Computed values

Crystal, Space group, Theory, Remark, Result
"interface of GaN with AlxGa1−xN (x = 0.5625), coherently strained to (10−10)-oriented GaN", -, HSE06+SOC, this method failed a lab check: barrier for holes, hole barrier from the first layer into the second 0.341 eV
Ccce AuSn4(010) on Fm-3m SrS(100), -, r2SCAN+rVV10, -, shortest distance across 2.66 Å; interface dipole 1.21 eV
"RuO2 (100) on PtIn2 (111), fit 3", -, r2SCAN+rVV10, -, work of separation 1.24 J/m²; shortest distance across 2.09 Å; contact potential 1.52 eV
4H SiC (11-20)/Ta3N5 (110) interface, -, r2SCAN+rVV10 with HSE06 band edges, -, valence offset (film less substrate) 0.698 eV; conduction offset (film less substrate) 1.60 eV
Ag (100) on BaNbO3 (100), -, r2SCAN+rVV10, -, work of separation 1.29 J/m²; shortest distance across 2.52 Å; contact potential 1.83 eV
SrWO4 (101)/WS2 (0001) interface, -, r2SCAN+rVV10 with HSE06 band edges, -, valence offset (film less substrate) -1.34 eV; conduction offset (film less substrate) 3.10 eV
monoclinic HfO2 (111) on AlInAs2 (100) [zincblende (110)], -, r2SCAN+rVV10, -, work of separation 1.15 J/m²; shortest distance across 1.83 Å; interface dipole -1.02 eV
Dy2O3 (110)/Cu3NbS4 (110) interface, -, r2SCAN+rVV10 with HSE06 band edges, 4f levels left out, valence offset (film less substrate) -2.08 eV; conduction offset (film less substrate) 0.837 eV
"interface of Si1−xGex (x = 0.90625) with Si1−xGex (x = 0.125), coherently strained to (001)-oriented Si0.375Ge0.625", -, HSE06+SOC, -, electron barrier from the first layer into the second -0.619 eV; hole barrier from the first layer into the second 0.566 eV; calculated first layer's gap 0.802 eV; calculated second layer's gap 0.750 eV
"Pt (100) on trigonal La2O3 (01-11), fit 4", -, r2SCAN+rVV10, -, shortest distance across 2.01 Å; interface dipole 1.97 eV
TiS2–1L-SnSe2 interface, -, r2SCAN+rVV10 with HSE06 band edges, "this method failed a lab check: a barrier's change between two contacts, against spectra", electron barrier 0.743 eV; hole barrier 0.692 eV
Au (100)/CuScS2 (11-20) interface, -, r2SCAN+rVV10 with HSE06 band edges, this method failed a lab check: a barrier's change between two metals on one substrate, electron barrier 0.858 eV; hole barrier 0.991 eV
NiAl (110)/BaO (001) stack, -, r2SCAN+rVV10, this method failed a lab check: a work of adhesion's change between two substrates, work of separation 0.970 J/m²; work of adhesion (at most twice the metal's surface energy) 0.966 J/m²; contact angle 121 degrees
AlN (10-10) on PbTe (100), -, r2SCAN+rVV10, -, work of separation 0.766 J/m²; shortest distance across 2.49 Å; interface dipole 0.145 eV
"BaO (100) on SrS2 (112), fit 4", -, r2SCAN+rVV10, -, work of separation 0.576 J/m²; shortest distance across 2.40 Å; interface dipole -1.41 eV
InAs/In0.25Al0.75As0.5625Sb0.4375 on InP(001), -, HSE06+SOC, -, electron barrier from the first layer into the second 1.15 eV; hole barrier from the first layer into the second 0.0216 eV; calculated first layer's gap 0.319 eV; calculated second layer's gap 1.49 eV
tetragonal FeTi2O5F, I4_1md, r2SCAN+U, -, calculated least direct gap 2.45 eV
SrZnO2 (001) on RbTmS2 (0001), -, r2SCAN+rVV10, -, work of separation 0.293 J/m²; shortest distance across 2.95 Å; interface dipole 1.04 eV
NaCl (100)/Ba2ZrS4 (001) interface, -, r2SCAN+rVV10 with HSE06 band edges, -, valence offset (film less substrate) -2.79 eV; conduction offset (film less substrate) 2.53 eV
tetragonal Sr2SiB2O7(2 0 1) surface, P-42_1m, r²SCAN, -, surface energy 0.7 J/m2
"interface of CdTe with CdxMg1−xTe (x = 0.875), coherently strained to (001)-oriented CdTe", -, HSE06+SOC, -, electron barrier from the first layer into the second 0.107 eV; hole barrier from the first layer into the second 0.0763 eV; calculated first layer's gap 1.27 eV; calculated second layer's gap 1.45 eV
amorphous SiO2/HfO2 gate stack with 75% Zr–25% Gd oxide dipole layer, -, r²SCAN, a learned potential made the glass, threshold shift -0.094 V; added thickness 2.65 Å; energy per cation from its crystalline oxide 0.219 eV
PdCoO2 (01-15)/In2O3 (100) interface, -, r2SCAN+rVV10 with HSE06 band edges, this method failed a lab check: a barrier's change between two metals on one substrate, electron barrier -0.150 eV; hole barrier 2.75 eV
Ru (0001)/SrTe (100) interface, -, r2SCAN+rVV10 with HSE06 band edges, this method failed a lab check: a barrier's change between two metals on one substrate, electron barrier 0.400 eV; hole barrier 1.80 eV